DFT results

| Compound | Space group | Case | Theory | Remark | Result | expt. |
|---|---|---|---|---|---|---|
| Li$_3$BiTe$_3$ | No. 161 | - | GGA-PBEsol | - | density 5.323 g cm⁻³; average nearest-neighbor distance 2.755 angstrom; lattice parameter along the a axis 12.20 angstrom; c-axis lattice parameter 8.891 angstrom; mean distance between the tellurium site and the 5 closest atoms 2.800 angstrom | - |
| SiO$_2$ (silicon dioxide) | No. 92 | under an applied pressure of 4 GPa | r²SCAN | - | density 2.759 g cm⁻³; average nearest-neighbor distance 1.610 angstrom; shortest interatomic distance involving Si 1.610 angstrom | SiO2 (cristobalite, P41212) at ambient pressure: density = 2.26 g/cm³ (X-ray density, phase in fly ash sintered at 1200 C, X-ray diffraction) |
| Na$_2$TaNbO$_6$ | No. 146 | - | GGA-PBE | - | density 5.188 g cm⁻³; average nearest-neighbor distance 2.010 angstrom; lattice parameter along the a axis 5.382 angstrom; c-axis lattice parameter 15.92 angstrom; mean distance between the sodium site and the 6 closest atoms 2.452 angstrom | - |
| WReTe$_4$ | No. 187 | - | rev-vdW-DF2 | - | density 9.488 g cm⁻³; average nearest-neighbor distance 2.720 angstrom; lattice parameter along the a axis 3.599 angstrom; c-axis lattice parameter 13.74 angstrom; mean distance between the tungsten site and the 6 closest atoms 2.748 angstrom | - |
| LiBr | P63/mmc | - | GGA-PBE | - | density 3.463 g cm⁻³; average nearest-neighbor distance 2.751 angstrom; lattice parameter along the a axis 3.860 angstrom; c-axis lattice parameter 6.455 angstrom; mean distance between the bromine site and the 6 closest atoms 2.751 angstrom | LiBr (Fm-3m): density = 3.46 g/cm³ (theoretical density) |
| Fe$_5$Co$_3$Pd$_2$ | No. 123 | - | DFT-LDA | - | density 9.694 g cm⁻³; average nearest-neighbor distance 2.436 angstrom; lattice parameter along the a axis 2.663 angstrom; c-axis lattice parameter 16.16 angstrom; mean distance between the palladium site and the 14 closest atoms 2.735 angstrom | - |
| SrMgH4 | P4/mmm | - | GGA-PBE | - | density 2.552 g cm⁻³; average nearest-neighbor distance 2.243 angstrom; lattice parameter along the a axis 3.725 angstrom; c-axis lattice parameter 5.438 angstrom; mean distance between the hydrogen site and the 9 closest atoms 2.461 angstrom | - |
| ScB$_5$N$_6$ | No. 38 | - | PBE+D3(BJ) | - | density 2.655 g cm⁻³; average nearest-neighbor distance 1.496 angstrom; lattice parameter along the a axis 6.099 angstrom; cell length b 2.603 angstrom; c-axis lattice parameter 14.42 angstrom; mean distance between the scandium site and the 3 closest atoms 1.859 angstrom | - |
| HfO2 | Pa-3 | - | GGA-PBEsol | - | density 10.38 g cm⁻³ | HfO2 (phase not stated): density = 10.108 g/cm³ (X-ray diffraction) |
| CeIrSi$_3$ | No. 107 | - | GGA-PBE | - | density 7.842 g cm⁻³; average nearest-neighbor distance 2.518 angstrom; lattice parameter along the a axis 4.241 angstrom; c-axis lattice parameter 9.809 angstrom; mean distance between the cerium site and the 17 closest atoms 3.249 angstrom | a = 4.252, c = 9.715 Å (BaNiSn3 type) |
| ZrPdGe$_2$Si$_2$ | No. 5 | - | GGA-PBEsol | - | density 6.855 g cm⁻³; average nearest-neighbor distance 2.647 angstrom; lattice parameter along the a axis 5.109 angstrom; cell length b 8.218 angstrom; c-axis lattice parameter 5.250 angstrom; angle β between the conventional lattice vectors a and c 118.7 ° | - |
| Sc5YN6 | P4/mmm | - | GGA-PBEsol | - | density 4.679 g cm⁻³; average nearest-neighbor distance 2.215 angstrom; lattice parameter along the a axis 3.221 angstrom; c-axis lattice parameter 13.60 angstrom; mean distance between the yttrium site and the 6 closest atoms 2.314 angstrom | - |
| NiP$_2$S$_4$ | No. 12 | - | GGA-PBE | - | density 3.159 g cm⁻³; average nearest-neighbor distance 2.199 angstrom; lattice parameter along the a axis 13.79 angstrom; cell length b 3.351 angstrom; c-axis lattice parameter 6.365 angstrom; angle β between the conventional lattice vectors a and c 117.2 ° | - |
| Ta4Si3 | R3m | - | GGA-PBE | - | density 10.97 g cm⁻³; average nearest-neighbor distance 2.549 angstrom; lattice parameter along the a axis 3.537 angstrom; c-axis lattice parameter 33.86 angstrom; mean distance between the silicon site and the 6 closest atoms 2.558 angstrom | - |
| CuCd | Pm-3m | +1% biaxial strain in the (001) plane | r²SCAN | - | density 9.274 g cm⁻³; average nearest-neighbor distance 2.736 angstrom; minimum first-shell distance around Cu 2.736 angstrom; maximum first-shell Cu–neighbour separation r$_{max}$ 2.736 angstrom; lattice strain Δd/d$_0$ of the (001) planes -1.554 % | - |
| SnO (stannous oxide) | No. 31 | - | rev-vdW-DF2 | - | density 5.875 g cm⁻³; average nearest-neighbor distance 2.149 angstrom; lattice parameter along the a axis 3.365 angstrom; cell length b 5.862 angstrom; c-axis lattice parameter 3.860 angstrom; shortest interatomic distance involving Sn 2.149 angstrom | SnO (P4/nmm): density = 6.4465 g/cm³ (273 K, specific gravity, calcined at 300 C) |
| Ca$_2$TiSnO$_6$ | No. 160 | - | GGA-PBE | - | density 4.465 g cm⁻³; average nearest-neighbor distance 2.054 angstrom; lattice parameter along the a axis 5.612 angstrom; c-axis lattice parameter 14.02 angstrom | - |
| RhCo | Cmmm | - | DFT-LDA | - | density 11.05 g cm⁻³; average nearest-neighbor distance 2.489 angstrom; lattice parameter along the a axis 2.628 angstrom; cell length b 4.378 angstrom; c-axis lattice parameter 4.229 angstrom; mean distance between the cobalt site and the 14 closest atoms 2.686 angstrom | - |
| AgTiAl$_2$ | No. 187 | - | GGA-PBE | - | density 5.233 g cm⁻³; average nearest-neighbor distance 2.810 angstrom; lattice parameter along the a axis 2.922 angstrom; c-axis lattice parameter 8.996 angstrom; mean distance between the titanium site and the 12 closest atoms 2.868 angstrom | - |
| In3N2Sb | P3m1 | - | GGA-PBEsol | - | density 6.858 g cm⁻³; average nearest-neighbor distance 2.369 angstrom; lattice parameter along the a axis 3.502 angstrom; c-axis lattice parameter 22.53 angstrom; mean distance between the nitrogen site and the 4 closest atoms 2.154 angstrom | - |
| Pb3SnSe4 | P4/mmm | - | GGA-PBE | - | density 7.435 g cm⁻³; average nearest-neighbor distance 3.071 angstrom; lattice parameter along the a axis 4.363 angstrom; c-axis lattice parameter 12.39 angstrom; mean distance between the selenium site and the 6 closest atoms 3.089 angstrom | - |
| ordered RuGe$_{0.5}$Si$_{0.5}$ | No. 4 | - | GGA-PBEsol | - | density 9.317 g cm⁻³; average nearest-neighbor distance 2.410 angstrom; lattice parameter along the a axis 4.754 angstrom; cell length b 4.762 angstrom; c-axis lattice parameter 4.769 angstrom; angle β between the conventional lattice vectors a and c 90.95 ° | - |
| ordered InP$_{0.625}$As$_{0.375}$ | No. 6 | - | GGA-PBE | - | density 4.886 g cm⁻³; average nearest-neighbor distance 2.596 angstrom; lattice parameter along the a axis 6.999 angstrom; cell length b 8.534 angstrom; c-axis lattice parameter 7.386 angstrom; angle β between the conventional lattice vectors a and c 90.01 ° | - |
| ZrF$_4$ (zirconium fluoride) | No. 68 | under an applied pressure of 6 GPa | r2SCAN+D3(BJ) | - | density 5.038 g cm⁻³; average nearest-neighbor distance 2.087 angstrom; d$_{avg}$ (F site to first-shell neighbours) 2.098 angstrom | ZrF4 (C2/c) at ambient pressure: density = 4.6 g/cm³ (289 K) |
| In$_3$ScO$_6$ | No. 146 | - | GGA-PBE | - | density 6.273 g cm⁻³; average nearest-neighbor distance 2.121 angstrom; lattice parameter along the a axis 5.508 angstrom; c-axis lattice parameter 14.67 angstrom; mean distance between the scandium site and the 6 closest atoms 2.148 angstrom | - |
| Na$_6$GeTe | No. 187 | - | GGA-PBE | - | density 2.363 g cm⁻³; average nearest-neighbor distance 2.981 angstrom; lattice parameter along the a axis 5.340 angstrom; c-axis lattice parameter 9.625 angstrom; mean distance between the germanium site and the 2 closest atoms 2.915 angstrom | - |
| Pb4SnTe5 | R-3m | - | GGA-PBEsol | - | density 7.985 g cm⁻³; average nearest-neighbor distance 3.199 angstrom; lattice parameter along the a axis 4.533 angstrom; c-axis lattice parameter 55.58 angstrom; mean distance between the tellurium site and the 6 closest atoms 3.207 angstrom | - |
| SnPb$_5$C$_4$Ge$_2$ | No. 156 | - | GGA-PBEsol | - | density 8.798 g cm⁻³; average nearest-neighbor distance 2.399 angstrom; lattice parameter along the a axis 3.643 angstrom; c-axis lattice parameter 22.14 angstrom; d$_{avg}$ (Pb site to first-shell neighbours) 2.458 angstrom | - |
| HgPbSTe | No. 160 | - | GGA-PBEsol | - | density 7.581 g cm⁻³; average nearest-neighbor distance 2.723 angstrom; lattice parameter along the a axis 4.797 angstrom; c-axis lattice parameter 18.71 angstrom; mean distance between the lead site and the 4 closest atoms 2.849 angstrom | - |
| B2 NiZr | - | - | GGA-PBEsol | - | density 7.841 g cm⁻³; average nearest-neighbor distance 2.742 angstrom; lattice parameter along the a axis 3.166 angstrom; mean distance between the zirconium site and the 8 closest atoms 2.742 angstrom | - |
| B2 CoHf | Pm-3m | - | GGA-PBEsol | not the ground state | density 13.10 g cm⁻³; average nearest-neighbor distance 2.694 angstrom; lattice parameter along the a axis 3.111 angstrom; mean distance between the hafnium site and the 8 closest atoms 2.694 angstrom | a = 3.165 Å (primitive cubic, powder, mechanically alloyed) |
| Mg$_2$CdHg$_3$O$_6$ | No. 156 | - | GGA-PBE | - | density 9.174 g cm⁻³; average nearest-neighbor distance 2.299 angstrom; lattice parameter along the a axis 3.273 angstrom; c-axis lattice parameter 16.75 angstrom; mean distance between the mercury site and the 6 closest atoms 2.463 angstrom | - |